[r2SCAN] W dopant at the fcc-Cu Σ19[1-10](331) STGB, substituted for the most compressed Cu atom, one solute atom per 1.11 nm² of grain boundary (remark: this method missed its lab check): energy change on moving the solute from a substitutional site in bulk Cu to the segregation site = 0.07 eV